Simulation summary

## copper (space group Fm-3m), Pb solute atom at the (100) surface, (9 -1 1) vicinal without reconstruction, 11.4 Å wide terraces separated by steps running along [011], Pb–Pb spacing 7.6 Å parallel to the steps
PBEsol results
remark: not checked against measurements
binding energy to the step (from its best terrace site to its best step site, positive if it gathers at steps): 0.09 eV
change in the step energy per length (on moving the Pb from the terrace to the step): -11 meV/Å
log10 of the ratio of its best step site's occupancy to its best terrace site's (dilute Boltzmann estimate at 25 °C): 1.5
log10 of the ratio of its best step site's occupancy to its best terrace site's (dilute Boltzmann estimate at 200 °C): 0.9
log10 of the ratio of its best step site's occupancy to its best terrace site's (dilute Boltzmann estimate at 400 °C): 0.6